First-principles data

Within DFT (r2SCAN), wurtzite GaN with Sc on 41.7% of the cation sites ((0001) film at -2% biaxial strain, one quasi-random Ga28Sc20N48 cell, uniform polarization reversal through the layered hexagonal structure) is found to have a spontaneous polarization P_s (half the switched charge along c) of 122.3 μC cm⁻².

Within DFT (PBEsol), wurtzite Al0.75Sc0.25N containing 16.7 at.% yttrium relative to total cations ((0001) layer under equibiaxial strain of -3%, one Al28Sc12Y8N48 special quasi-random cell, domain-wall-free polarity inversion through the h-BN-like layered structure) is found to have a spontaneous polarization P_s (half the switched charge along c) of 117.7 μC cm⁻².

polar orthorhombic (Pca21) ZrO2 with Y on 12.5% of the cation sites and compensating vacancies on 3.12% of the O sites, with the dopants filling adjacent cation planes in turn, normal to the polar phase's b axis (stress-free, Zr28Y4O62 cell, uniform polarization reversal through the tetragonal structure) was studied in r2SCAN+rVV10 (remark: the polar phase is strongly distorted; includes an atom's hop to another site), where its spontaneous polarization P_s (half the switched charge along c) equals 32.3 μC cm⁻², its average displacement of the anions with respect to the cations equals 0.360 angstrom and its average dynamical charge per anion along the switching path equals -1.99 e.

Within DFT (r2SCAN), wurtzite GaN containing 8.33 at.% scandium relative to total cations ((0001) layer under equibiaxial strain of +1%, one Ga44Sc4N48 special quasi-random cell, domain-wall-free polarity inversion through the h-BN-like layered structure) is found to have a spontaneous polarization P_s (half the switched charge along c) of 125.8 μC cm⁻².

wurtzite AlN containing 8.33 at.% scandium relative to total cations ((0001) layer under equibiaxial strain of -2%, one Al44Sc4N48 special quasi-random cell, domain-wall-free polarity inversion through the h-BN-like layered structure) was studied in DFT (r2SCAN), where its spontaneous polarization P_s (half the switched charge along c) equals 139.3 μC cm⁻².

wurtzite GaN containing 25 at.% scandium relative to total cations ((0001) layer under equibiaxial strain of +1%, one Ga36Sc12N48 special quasi-random cell, domain-wall-free polarity inversion through the h-BN-like layered structure) was studied in DFT (PBEsol), where its spontaneous polarization P_s (half the switched charge along c) equals 116.6 μC cm⁻².

wurtzite GaN containing 33.3 at.% yttrium relative to total cations ((0001) layer under equibiaxial strain of 0%, one Ga32Y16N48 special quasi-random cell, domain-wall-free polarity inversion through the h-BN-like layered structure) was studied in DFT (r2SCAN), where its spontaneous polarization P_s (half the switched charge along c) equals 106.0 μC cm⁻².

wurtzite Al0.67Sc0.33N with O on 6.25% of the anion sites and compensating vacancies on 2.08% of the cation sites (stress-free, one quasi-random Al31Sc16N45O3 cell, uniform polarization reversal through the layered hexagonal structure) was studied in DFT (PBEsol), where its spontaneous polarization P_s (half the switched charge along c) equals 104.7 μC cm⁻².